First-principles data

| formula | space group | theory | formation energy from the elements [eV/atom] |
|---|---|---|---|
| In5PSb4 | #160 | AM05 | -0.1 |